Computed values

| formula | space group | system | method | remark | result |
|---|---|---|---|---|---|
| (001)-oriented polar orthorhombic HfO₂ (space group Pca2_1) between short-circuited titanium-terminated TiN(111) electrodes | - | 8 cation planes thick, rock-salt TiN strained to fit the film, abrupt single-domain model, polarization counted from cubic fluorite, with 1/2 O added for each outermost cation at its top interface, at the top electrode | spin-polarized r²SCAN+rVV10 on geometries relaxed without spin | the same calculation in r2SCAN+rVV10 missed its lab check; includes any change in the interface's bonding | n-type Schottky barrier for P away from the electrode relative to P toward it 0.11 eV |
| Au | Fm-3m | free-standing 0.71 nm thick (111) film, 3 atomic layers, with 6.8 H atoms/nm² adsorbed in an ordered layer on the top face, 300 K, current along [10-1] | PBEsol + non-self-consistent spin-orbit coupling on rescaled r²SCAN geometries | not checked against measurements | G_ball/W 6.60 G₀/nm; Sharvin conductance per unit cross section GSh/A 0.724 ×10¹⁵ S/m²; ratio of ballistic conductance per cross-sectional area to that of the bulk 0.789; (σ/τ)/(σ/τ)_bulk at equal constant τ 0.584; G_bal/G_bal,clean along the same crystal direction 0.722 |
| indium zinc oxide (amorphous, 1 In per 2 Zn) | - | O atom (bonded to 1 In and 3 Zn; 3.09 Å from the defect) at interstitial H (charge +1; as a hydroxyl; nearest metals Zn at 2.4 Å, Zn at 2.4 Å, Zn at 2.5 Å, Zn at 2.6 Å and In at 2.8 Å) | r2SCAN | not checked against measurements; a learned potential made the glass; without the cell's charged background, about 0.2 eV higher per unit of positive charge; with the core hole its sign may differ | O 1s binding energy shift without final-state effects, relative to the O average in the defect-free film -0.07 eV; initial-state chemical shift of the O 1s XPS binding energy from the same atom's defect-free value 0.19 eV |
| wurtzite Al₀.₆₇Sc₀.₃₃N co-doped with Ca (8.33% of cation sites) and Ti (8.33% of cation sites) | - | zero external stress, random alloy modelled by one Al₂₄Sc₁₆Ti₄Ca₄N₄₈ SQS | r2SCAN | - | longitudinal wave velocity along the c axis at constant electric displacement 8.09 km s⁻¹ |